DFT results

Formula & Space group & Case & Method & Remark & Result \\
\hline
amorphous SiO2 with 4.1 OH per nm² & - & reaction O-H* + HfI4 → O-HfI3* + HI at a full inhibitor layer of bis(dimethylamino)dimethylsilane (bound by SiMe2(NMe2)2 + H* → SiC4H12N* + C2H7N; 2.1 per nm²), 1.45 nm² cell & optB88-vdW//r²SCAN+rVV10 & not checked against measurements; one patch of a glass that a learned potential made; the slab has a lower form & transition-state energy referenced to the reactants at infinite separation -0.05 eV; barrier height measured from the adsorbed state 0.53 eV; transition-state energy difference between the inhibited and uninhibited surfaces (inhibited − uninhibited, each at its best site) 0.82 eV; reaction energy before product desorption, relative to the separated reactants -0.20 eV; energy of the separated products relative to the separated reactants -0.54 eV \\
amorphous Ga-Zn-O with Ga:Zn = 1:1 & - & O atom (neighbours Ga at 1.87 Å (which has 4 O), Zn at 1.99 Å (3 O), Ga at 2.10 Å (5 O), Zn at 2.18 Å (4 O); 3.2 Å from the defect) at an O vacancy (charge +1; the missing O was bonded to 1 Ga and 3 Zn; nearest metals Zn at 1.9 Å, Zn at 2.0 Å, Zn at 2.1 Å, Ga at 2.1 Å and Ga at 3.2 Å) & HSE06 on r²SCAN geometries & a learned potential made the glass; this form is never the stable one in HSE06 & s-channel spin population in the atom's projector augmented-wave sphere 0.005 electrons; p-projected spin density integrated over the atomic PAW sphere 0.036 electrons \\
reaction VOF⁺(g) → VO⁺(g) + F(g) & - & - & ωB97M-V//ωB97X-D3(BJ) & not checked against measurements & dissociation energy D_0 4.11 eV \\
diamond cubic Si & Fd-3m & Se on Si's site next to a vacancy of Si, charge +1, spin 1/2, about Cs symmetry, nucleus: Si with 4 Si at 2.35 to 2.36 Å, 5.92 Å from the atom with the most spin, mean of 2 alike & HSE & the isotropic part lacks core polarization & ²⁹Si principal hyperfine coupling constant (smallest in magnitude) -8.84 MHz; middle principal silicon-29 HFC value by magnitude -9.26 MHz; largest-magnitude principal value of the ²⁹Si hyperfine tensor -15.0 MHz \\